Within PBEsol, Ta2O5 in Pmm2 (+1.5% uniaxial strain along [010]) is found to have an electron effective mass m* of 0.55 m_e.
La4Y2O9 in C2/m (-2.25% biaxial strain in the (100) plane) was studied in PBEsol, where its electron effective mass m* equals 1.18 m_e.
Within PBE, ordered W0.5Mo0.5O3 in P4/n (-2.25% uniaxial strain along [100], other dimensions held) (remark: doubtful: the result may have an error that comes from the set-up or the analysis) is found to have an electron effective mass m* of 0.27 m_e.
AgInBr2I2 in P2/m was studied in PBE+D3(BJ), where its electron effective mass m* equals 0.73 m_e.
CSi9 in I-4 was studied in PBEsol, where its electron effective mass m* equals 0.26 m_e.
ZrSiO4 in Ima2 (at 3 GPa) was studied in PBEsol, where its electron effective mass m* equals 1.17 m_e.
Within PBE+D3(BJ), ordered W0.75Mo0.25S1.5Te0.5 in Pm (+1.5% biaxial strain in the (001) plane, other dimensions held) is found to have an electron effective mass m* of 0.66 m_e.
Within PBE, Ba2ZrSnO6 in P4/mmm is found to have an electron effective mass m* of 0.32 m_e.
Within LDA, ordered Mg0.6Zn0.4O in R-3m is found to have an electron effective mass m* of 0.29 m_e.
Within rev-vdW-DF2, ordered PbS0.25Se0.5Te0.25 in Pm is found to have an electron effective mass m* of 0.36 m_e.
ordered In0.5Ga0.5AlO3 in Cm was studied in LDA, where its electron effective mass m* equals 0.30 m_e.
Within PBEsol, SrPbZr2O6 in Pmm2 is found to have an electron effective mass m* of 0.64 m_e.
Within mBJ, ordered PbZr0.5Ti0.5O3 in P4/mmm (at 6 GPa) (remark: doubtful) is found to have an electron effective mass m* of 1.00 m_e.
Within PBE, rhombohedral BaTiO3 (+1.2% biaxial strain in the (0001) plane) is found to have an electron effective mass m* of 2.41 m_e. Experiment gives unstrained BaTiO3 (phase not stated) an electron mass of 10 m_e (smallest effective mass, slightly oxygen-deficient).
Al4Se3S in P3m1 (+0.8% biaxial strain in the (0001) plane) was studied in r²SCAN+D3(BJ), where its electron effective mass m* equals 0.48 m_e.
Bi2OSeTe in R3m was studied in LDA, where its electron effective mass m* equals 0.20 m_e.
Within GLLB-SC, W3MoSe5Te3 in P3m1 (+3% shear strain between [11-20] and [0001]) is found to have an electron effective mass m* of 0.47 m_e.
In2AlP2As in P3m1 was studied in PBEsol, where its electron effective mass m* equals 0.07 m_e.
ordered AlAs0.5Sb0.5 in Pmn21 was studied in LDA, where its electron effective mass m* equals 0.35 m_e.
PbTeO3 in P21/m (-1% uniaxial strain along [010]) was studied in r2SCAN, where its electron effective mass m* equals 1.48 m_e.
ordered TiPtGe0.5Si0.5 in P-4m2 was studied in r2SCAN (remark: doubtful), where its electron effective mass m* equals 0.58 m_e.
Within PBE+D3(BJ), ordered Ga0.75Al0.25P0.75As0.25 in Cm (-1.5% biaxial strain in the (001) plane) is found to have an electron effective mass m* of 0.14 m_e.
Within PBEsol, Cd4SeTe3 in Pmm2 (-1.5% biaxial strain in the (100) plane) is found to have an electron effective mass m* of 0.05 m_e.
Within PBE, ordered Sn0.5Si0.5HfO4 in Cmm2 is found to have an electron effective mass m* of 0.47 m_e.
Within PBE, Na3H6NbO7 in R3 is found to have an electron effective mass m* of 0.61 m_e.
Sc3Ga2AlN6 in Cm (at 12 GPa) was studied in PBE, where its electron effective mass m* equals 0.71 m_e.
beta-Zn2V2O7 (+3% biaxial strain in the (010) plane) was studied in PBEsol, where its electron effective mass m* equals 1.28 m_e.
InBN2 in P3m1 was studied in PBEsol, where its electron effective mass m* equals 0.18 m_e.
Within rVV10, ordered In0.75Al0.25P in Cm is found to have an electron effective mass m* of 0.07 m_e.
Rb6BiAs in P4/mmm (at 4.5 GPa) was studied in PBEsol, where its electron effective mass m* equals 0.12 m_e.
ordered Ba0.5Sr0.5PbO3 in Imm2 (+1.5% shear strain between [100] and [010]) was studied in PBEsol, where its electron effective mass m* equals 0.47 m_e.
Sc2InAlO6 in P-6m2 was studied in TPSS, where its electron effective mass m* equals 0.55 m_e.